Calculated properties

According to r2SCAN+rVV10, La6AsP2S3 in C2/m, No. 12 (remark: metallic, and in good metals electrons carry most of the heat) has a bulk over shear modulus of 1.74, a longitudinal sound speed of 5.09 km/s, a transverse sound speed of 2.91 km/s, a mean sound speed of 3.23 km/s, a Debye temperature of 322 K and a minimum lattice thermal conductivity of 0.68 W/(m K).